r2SCAN+rVV10 predicts that the (0001) surface of CsZr4N5 (space group P-6m2) has a specific surface energy of 1.25 J m⁻².
r2SCAN+rVV10 gives Th3PaC4 (space group P4/mmm) a volume of 18.5 Å³ per atom.
r2SCAN+rVV10 predicts that CuSiO3 (space group Pmma) has a net spin moment of 0.00 μB/atom.
r²SCAN gives Na6Ba3Zr26N39 (space group P3) a net spin moment of 0.00 μB/atom.
r²SCAN predicts that LuCoGeO5 (space group Pbam) has a net spin moment of 0.00 μB/atom.
r²SCAN gives the (111) surface of ThPt3 (space group Pm-3m) a specific surface energy of 1.25 J m⁻².
r²SCAN predicts that AlHfSbO6 (space group P42nm) has a modulus of elasticity in shear of 120 GPa and a Young's modulus of elasticity of 305 GPa.
HSE gives Cs3KAu2Br2 (space group P4/mmm) a theoretical lowest direct bandgap of 1.89 eV and a theoretical Eg (with SOC) of 1.06 eV.
r²SCAN predicts that the (11-23) surface of Ag2MgHf3Se8 (space group R-3m) has a specific surface energy of 0.53 J m⁻².
the study of doping limits (r2SCAN, against HSE06's band edges) predicts that CdZn2As2 (space group P42/nmc) has a p-type Fermi-level pinning energy above the valence-band maximum of -0.18 eV and an n-type doping limit below the CBM of 0.11 eV.
r2SCAN+U gives Sr3CuO2(O2)2 (space group P21/c) a net spin moment of 0.00 μB/atom.
r²SCAN predicts that Ni2Pd2Pt5 (space group I4/mmm) has a compression modulus of 231 GPa.
the study of doping limits (r2SCAN, against HSE06's band edges) gives CdZnSi2As4 (space group I-4) an n-type doping limit below the CBM of 0.40 eV and a p-type Fermi-level pinning energy above the valence-band maximum of -0.09 eV.
r2SCAN+rVV10 predicts that BaY6ThON7 (space group P4/mmm) has a theoretical bandgap of 0.00 eV.
r2SCAN+rVV10 gives Li2TaNbO4 (space group Pm) a mass density of 7.47 g/cc, a formation energy ΔEcp relative to the most competing phases of 161 meV/atom and an E_coh of 6.20 eV/atom.
r²SCAN predicts that NiPSe (space group Pbcn) has a modulus of elasticity in shear of 39 GPa and a Young's modulus of elasticity of 94 GPa.